Computed values

r²SCAN run on CdCa3O4 in Pmmm finished: theoretical electronic band gap = 2.83 eV
DD-r2SCANH run on BaC2 in C2/m finished: theoretical electronic band gap = 4.65 eV